First-principles data

crystal & space group & case & theory & remark & result \\
\hline
RuAl3 & Pm-3n & - & PET-OMAD-S (machine-learned potential) & - & formation energy from the elements -0.42 eV atom⁻¹ \\
tetragonal InGaAlBAs4 & I-4 & - & PBEsol & - & harmonic average of the effective mass of holes over crystal directions 0.136 mₑ; GH 45.08 GPa; VRH-averaged elastic modulus E 113.4 GPa; elastic constant C11 122.3 GPa; elastic constant C12 56.19 GPa \\
ScNbO4 & Cmc21 & +2.4% biaxial strain in the (001) plane & HSE06 & - & atomic volume 13.1 A^3/atom \\
rhombohedral ZrS2 (zirconium(IV) sulfide) & R-3m & biaxially strained by +1% in the (0001) plane, cell otherwise fixed & rVV10 & - & min. optical phonon freq. at Γ (imag. as negative) 19.10 cm-1 \\
rhombohedral In2Al3As2Sb3 & R3m & -3% (0001) biaxial strain & PBEsol & - & computed Eg^dir 0.262 eV \\
tetragonal BeAg2SnO4 & I-4 & keeping the BeAg2GeO4 lattice & PBEsol & - & DOS near EF (about ±0.2 eV) 0.351 states/eV per atom \\
In3AlNAs3 & Cm & - & PBEsol & - & cell parameter a 13.35 Å; b-axis lattice constant 4.039 Å; cell parameter along the c axis 6.937 Å; volumetric mass density 5.499 g/cm³; mean nearest-neighbour distance 2.302 Å; angle between the a and c axes of the conventional cell 99.91 deg \\
rhombohedral Al4BAs5 & R3m & - & r2SCAN & - & average electron effective mass 0.12 mₑ \\
tetragonal Ga4PAs2Sb & I-4 & -3% [110] uniaxial strain, lateral dimensions fixed & HSE06 & - & mean nearest-neighbour distance 2.415 Å; shortest As–X distance (X in the first shell) 2.424 Å; first-shell As bond distance (max.) 2.477 Å \\
trigonal Mo3S4Se2 & P3m1 & - & r2SCAN+rVV10 & - & atomic volume 18.7 A^3/atom \\
orthorhombic KAl2F7 & Cmmm & - & SevenNet-0+D3(BJ) (machine-learned potential) & without LO-TO splitting & top zone-centre optical mode 632 cm-1 \\
tetragonal Rh3Si & P4/mmm & - & HSE06 & doubtful & atomic volume 13.3 A^3/atom \\
trigonal ZrVSe3Te & P3m1 & - & r2SCAN+rVV10 & doubtful: the result may have an error that comes from the set-up or the analysis & min. optical phonon freq. at Γ (imag. as negative) -35.94 cm-1 \\
tetragonal ordered Mo0.375W0.625 & I-4m2 & keeping the Nb3W5 lattice & PBEsol & - & basal-plane resistivity due to electron-phonon scattering at 300 K 6.906 μΩ-cm; phonon-induced electrical resistivity in the c direction at 300 K 6.878 μΩ-cm; λep 0.342; electron mean free path at 300 K 13.04 nm \\
cubic BaCd2 & Fd-3m & - & PBEsol+D3(BJ) & - & formation energy from the elements -0.31 eV atom⁻¹ \\
Co5Li & P4/mmm & - & r2SCAN & - & net magnetization 1.48 μB/atom \\